Computed values

Crystal  System  Method  Remark  Isotropic ⁴⁷Ti hyperfine coupling a [MHz]  Axial ⁴⁷Ti hyperfine coupling b (A∥ = a + 2b) [MHz]
antiferrodistortive SrTiO3  Ag substituting for Ti, charge -1, spin 1, about C1 symmetry, nucleus: Ti with 6 O at 1.84 to 2.06 Å, 3.9 Å from the atom with the most spin, mean of 3 alike  DD-PBE0 on HSE06 geometries  hardly checked against measurements for such a metal; some of the distortion may be the host's own  -5.61  -0.99